Simulation summary

PBEsol+DMFT run on CaTi2O4-type Al2MgO4, Co_Mg, 1-in-6 replacement finished: max. long-lived d moment (PM state) = 2.884 μB, maximum instantaneous local moment of a d shell = 2.905 μB
HSE06 run on Zn3PdY3Ge2 (P31m), neutral Zn_Ge, 54-site supercell finished: near-Fermi-level density of states (DOS, window half-width ≈ 0.4 eV) = 0.330 states/eV per atom
r²SCAN run on La3Au8Al3 (P-1), neutral Al vacancy (5-fold site), 28-atom cell finished: near-Fermi-level density of states (DOS, window half-width ≈ 0.4 eV) = 0.507 states/eV per atom
vdW-DF3-opt2 run on HfTl2Se3 (P2_1/m), 2D form, 2L finished: E_vac − E_VBM = 4.08 eV
PBEsol run on Ni3Mn (P6_3/mmc), Co_Mn, 1-in-6 replacement finished: substitution energy E_sub = 0.15 eV
mBEEF run on ScAcTeO6 (P312), neutral Li_i, 27-site supercell finished: calculated maximum gap around the Fermi energy = 3.273 eV, calculated energy separation between the highest filled and lowest empty states = 0.000 eV
MS-PBEl run on LaBaTe2 (R3m), Ca_Ba, 1-in-7 replacement (remark: doubtful: it includes the strain energy of another functional's geometry) finished: substitution energy E_sub = 0.69 eV
PBEsol run on RuNbGe (P-6m2), neutral Ru_Ge, 36-site supercell finished: near-Fermi-level density of states (DOS, window half-width ≈ 0.4 eV) = 0.654 states/eV per atom
r²SCAN run on TiClI2 (Ama2), Hf substituting for Ti, 1 in 8 (remark: doubtful: the cells may differ in a second way, such as a distortion that only some of them made, so their differences needn't come from the stated change) finished: near-Fermi-level density of states (DOS, window half-width ≈ 0.4 eV) = 0.412 states/eV per atom, spin polarisation in the vicinity of the Fermi level = 60.57 %, largest atomic spin magnetic moment = 1.017 μB
r²SCAN run on Al5RuMo2 (P4/mmm), neutral Al_Mo (next to 12 Al), 32-site supercell finished: near-Fermi-level density of states (DOS, window half-width ≈ 0.4 eV) = 0.583 states/eV per atom
LDA run on CuNiHfMg (F-43m) (remark: doubtful: it includes the strain energy of another functional's geometry) finished: formation enthalpy = -0.23 eV/atom
r²SCAN run on La2Pd6P (R-3m), (0001) surface, 5.7 Å film finished: γ_surf = 1.04 J/m2
PBEsol run on La2PTe(11-20) surface (R3m), 4.2-Å-thick slab finished: γ_surf = 0.92 J/m2
PBEsol+DMFT run on IrRh2Ni5 (I4/mmm), In substituting for Ir, 1 in 4 finished: max. long-lived d moment (PM state) = 0.369 μB, maximum instantaneous local moment of a d shell = 1.241 μB
DD-RSH-CAM run on TlBC4N4 (C2/c) finished: calculated maximum gap around the Fermi energy = 8.015 eV, calculated energy separation between the highest filled and lowest empty states = 8.015 eV
MACE-MPA-0 (machine-learned potential) run on Ti3Te2Se (C2/m) (remark: doubtful: it includes the strain energy of another functional's geometry) finished: ΔH_mix relative to TiTe (P4/nmm) and TiSe (P4/nmm) = 12.10 meV per atom
HSE06 run on Mn4AlSnC2 (P-6m2), neutral Al vacancy, 32-atom cell (remark: not the ground state) finished: near-Fermi-level density of states (DOS, window half-width ≈ 0.4 eV) = 0.343 states/eV per atom, spin polarisation in the vicinity of the Fermi level = 10.16 %, largest atomic spin magnetic moment = 3.269 μB
HSE06 run on NiSrGe2 (P2/m), neutral v_Ge (site 3 of 3), 32-atom supercell, elemental reference states (remark: doubtful: it includes the strain energy of another functional's geometry) finished: formation enthalpy = 1.76 eV
AM05 run on ilmenite-type ZnGeO3, Cd_Zn, 1-in-8 replacement (remark: doubtful: it includes the strain energy of another functional's geometry) finished: substitution energy E_sub = 0.98 eV
LDA run on Al4InAs2Sb3(010) surface (Cm), 8.5-Å-thick slab (remark: doubtful: it includes the strain energy of another functional's geometry) finished: γ_surf = 0.68 J/m2
HSE06 run on Ni7Ir3(100) surface (C2/m), 12.6-Å-thick slab finished: work function φ = 4.43 eV
r2SCAN+rVV10 run on Ga7BAs4Sb4 (Amm2), Fe_Ga (site 3 of 5), 1-in-14 replacement (remark: doubtful: the moment doesn't fit the electron count, so bands are partly filled on this k-mesh) finished: total magnetization of the cell = 3.593 μB, largest atomic spin magnetic moment = 3.202 μB
PBEsol run on Ru2ErSi2(100) surface (I4/mmm), 4.1-Å-thick slab finished: magnetic moment = 0.49 μB/atom
SG4 run on In4N3As (Cm), Si_In (next to 4 N), 1-in-16 replacement finished: near-Fermi-level density of states (DOS, window half-width ≈ 0.4 eV) = 0.138 states/eV per atom
PET-OMat-S (machine-learned potential) run on Mn4HfSc (F-43m), Re_Mn, 1-in-16 replacement finished: substitution energy E_sub = -0.31 eV
HSE06 run on Al3Mo2V2(0001) surface (R-3m), 12.3-Å-thick slab (remark: doubtful: it includes the strain energy of another functional's geometry) finished: γ_surf = 2.27 J/m2
r2SCAN+SOC run on W2Nb2S5Se3 (P1), Te_Se (site 3 of 3), 1-in-6 replacement finished: near-Fermi-level density of states (DOS, window half-width ≈ 0.4 eV) = 0.371 states/eV per atom
HSE06+D3(BJ) run on GaIn7Te3Se5 (P3m1), neutral v_Se (site 1 of 5), 48-site supercell finished: calculated maximum gap around the Fermi energy = 0.682 eV, calculated energy separation between the highest filled and lowest empty states = 0.682 eV
AM05 run on RhIr5Hf6 (P-1), neutral v_Ir (next to 7 Hf and 4 Ir), 24-site supercell finished: near-Fermi-level density of states (DOS, window half-width ≈ 0.4 eV) = 0.506 states/eV per atom
rev-vdW-DF2 run on ZrS2Br2 (P-1) finished: calculated band gap Eg = 1.32 eV
N12-SX run on PbInClI2 (Cmcm), 2D form, 3L finished: E_vac − E_VBM = 5.59 eV
HSE06 run on Hf3RhCo2Al3, (10-10) film, about 12 Å thick (on the ordered crystal's own axes) finished: near-Fermi-level density of states (DOS, window half-width ≈ 0.2 eV) = 0.554 states/eV per atom